| Compound | Space group | System | Theory | Result |
|---|---|---|---|---|
| CsCrS2 | Immm | - | GGA-PBEsol | ΔE$_f$ -0.94 eV atom⁻¹ |
| CdClI | No. 11 | +1.2% uniaxial strain along [001] | LDA | harmonic mean of the directional hole effective masses 0.713 m_e |
| Rb$_2$Cu$_2$STe | No. 38 | - | LDA | ΔE$_f$ -0.63 eV atom⁻¹ |
| SiTe | No. 36 | +1.5% uniaxial strain along [001] | r²SCAN+rVV10 | effective mass of electrons 0.23 m_e |
| FeCo$_4$Ni$_8$ | No. 12 | at 6 GPa | BEEF-vdW | electronic density of states near the Fermi level (within about 0.4 eV) 1.077 states/eV per atom; spin polarisation near the Fermi level -66.39 %; maximum atom-resolved spin moment 2.617 μ_B |
| GeO$_2$ | No. 12 | +1% uniaxial strain along [001] | GGA-PBEsol | effective mass of electrons 0.54 m_e |
| C12H12N2S2 | P-1 | - | rVV10 | ΔE$_f$ -0.08 eV atom⁻¹ |
| Fe2PdNi9 | P4/mmm | - | EAM (force field) | Voigt–Reuss–Hill shear modulus 66.87 GPa; Hill-averaged Young's modulus 175.9 GPa; C$_{11}$ 209.4 GPa; C$_{12}$ 134.3 GPa; C$_{13}$ 137.8 GPa; C$_{33}$ 192.2 GPa |